Simulation summary

bare Cu2O(111), ordered monolayer of the phosphonic acid C4H11O3P (R-PO(OH)2 → RPO3H* + H*, R = butyl, H* on a surface anion), 3.23 molecules per nm², 1 per cell | rev-vdW-DF2 (remark: this kind of calculation missed its lab check; such changes were mostly too negative; a non-stoichiometric surface may be more stable; includes a rearrangement of the surface) | surface-dipole contribution to the work function change on coating (vacuum-level step, no band bending) -0.90 eV